Computed values

Compound  Symmetry  System  Theory  Remark  σ_true at first loss of stability (by phonon softening) [GPa]  γ_eng at first instability [%]
hexagonal ruthenium metal  P6₃/mmc  shear plane (101̄1), shear direction [1̄21̄0], remaining stresses zero  r2SCAN meta-GGA  not checked against measurements; approximate; only a few wavevectors were tested  20.1  11.4